DFT results

When Sr3Cu3(PO4)4 in C2/c is calculated with r2SCAN+U, the mean atomic volume is 13 Å³ per atom.

When monoclinic MnAg4Ge2S7 in Cc is calculated with DFT (r2SCAN), the mean atomic volume is 22 Å³ per atom.

We ran r2SCAN+rVV10 on monoclinic C17H17ClIN3O in Cc and found that its mean atomic volume is 11 Å³ per atom.

When cubic CoLa3Ca in Pm-3m is calculated with DFT (r2SCAN), the mean atomic volume is 35 Å³ per atom.